At the PBE level, orthorhombic Fe₄Co₂PtNi (Amm2) ([100] axis strained uniaxially by -1.2%) shows a density of states within about 0.2 eV of the Fermi level of 0.769 states/eV per atom, a spin polarisation near the Fermi level of -60.12 % and a largest spin moment on one atom of 2.786 μB.
At the PBEsol level, CuAlO2 (I-42d) (+2.4% biaxial strain in the (001) plane) shows a strain normal to the (001) plane of -3.147 %.
At the PBEsol level, SnSi7C8 (R3m) (remark: without LO-TO splitting) shows a highest zone-center phonon frequency of 942 cm-1.
At the PBEsol level, TiNbO4 (P-4m2) (at 6 GPa) shows a net magnetic moment of 0.15 μB/atom.
At the PBE level, InGaAlP3 (P3m1) (remark: doubtful) shows a mean electronic relative permittivity of 10.07 and a long-wavelength refractive index (mean over directions) of 3.174.
At the PBEsol level, rhombohedral Cu₆Zn (R3̄m) (under biaxial strain of +3% in the (0001) plane) shows a lattice constant a of 2.629 Å, a lattice constant c of 42.47 Å, a density of 8.750 g/cm³, a mean distance to the nearest neighbour of 2.519 Å, a shortest distance from Zn to its first shell of neighbours of 2.575 Å and a longest distance from Zn to its first shell of neighbours of 2.629 Å.
According to LDA, monoclinic MgCd₂ZnS₄ (Pm) (under biaxial strain of -1.2% in the (001) plane) has a hole mass (harmonic mean over directions) of 0.433 m_e, an energy relative to the unstrained cell of 1.823 meV/atom and a mean in-plane stress, positive in tension of -1.107 GPa.
According to LDA, W2N (I41/amd) has a density of states within about 0.2 eV of the Fermi level of 0.583 states/eV per atom.